First-principles data

hydroxylated monoclinic HfO2(-111), with 2.3 terminal OH, 2.3 bridging OH and 2.3 H2O per nm² by r²SCAN on r²SCAN+rVV10 geometries → optical dielectric constant ε_∞ at the center of a thin slab, perpendicular to the surface 4.5
gaseous Si(CH3)3(OSiH2OSiH2OSiH2Cl) by ωB97X-D3(BJ) → μ_tot 0.94 D
clean Cu(100) surface after uptake of 7.9 H atoms/nm², reaction 1/2 H2(g) → H(surface), A = 1.01 nm² per surface cell by rev-vdW-DF2//r²SCAN+rVV10 (remark: r2SCAN+rVV10 missed its lab check; a rebuilt layer, which a real surface needn't reach) → integral reaction energy at this coverage, averaged from zero coverage -0.14 eV, ΔE_r averaged over the coverage interval starting at 3.9 nm⁻² and ending at this coverage -0.17 eV
bare RuAl(110) surface, surface Ru atom (bonded to 6 Al and 4 Ru, and to C and Si of the adsorbate; 0.2 Å above the adsorbate-free surface's top heavy atom) beside reacted SiHMe3 (split into C2H6Si (on Ru), H (on Ru) and CH3 (on Ru)), at a coverage of 1.00/nm² by PBEsol ΔSCF on r²SCAN+rVV10 geometries (remark: its lab check passed, but had no case like this; other products may be lower) → ruthenium 3d5/2 core-electron binding energy shift (ΔCEBE) from the same level in the substrate 0.37 eV
non-crystalline Ga-Zn oxide of metal composition Ga:Zn = 1:5, O atom (bonded to 4 Zn; 3.54 Å from the defect) at interstitial H (charge -1; as H on metal; nearest metals Zn at 1.6 Å, Zn at 1.7 Å, Zn at 3.2 Å, Zn at 3.2 Å and Zn at 3.2 Å) by r2SCAN (remark: such values missed their lab check; a learned potential made the glass; usually not the lowest form at this charge; the sign means little, as η is near 1) → ¹⁷O quadrupole coupling constant (C_Q) 2.30 MHz, quadrupole asymmetry parameter η 0.95
sulfur at the Σ3 (111) coherent twin boundary with a [1-10] tilt axis in fcc iridium, sitting substitutionally on Ir positions, solute excess counted as 1.3 solute atoms per nm² by r²SCAN + Landauer transport (remark: this method missed its lab check on pure metals' clean boundaries; may not be converged) → excess specific resistance relative to the clean boundary 0.117 fΩ m², AR 0.215 fΩ m², mean probability of electron backscattering at the interface 28.9 %, Landauer conductance divided by cross-sectional area 1.345 ×10¹⁵ S/m²
amorphous In-Ga-Zn oxide (In:Ga:Zn = 2:1:1), Zn atom (bonded to 4 O; 3.08 Å from the defect) at an O vacancy (charge +2; the missing O was bonded to 1 In and 2 Ga; nearest metals In at 2.0 Å, Ga at 2.6 Å, Ga at 2.7 Å, Zn at 3.1 Å and Zn at 3.3 Å) by r2SCAN (remark: not checked against measurements; a learned potential made the glass; without the cell's charged background, about 0.2 eV higher per unit of positive charge; with the core hole its sign may differ) → Zn 1s binding energy shift in the initial-state approximation, relative to the Zn mean in the pristine film 0.07 eV, initial-state Zn 1s core-level binding energy shift relative to the same atom in the defect-free structure 0.30 eV
gaseous Si2Br6⁺, doublet, cation of: hexabromodisilane by ωB97X-D3(BJ) → bond length r(Si-Br) 2.143 Å, separation between the silicon atoms 2.597 Å